First-principles data

Within r²SCAN+U+rVV10, Na2TlCrCl8 (#10) is found to have a μ_Cr of 2.71 μ_B.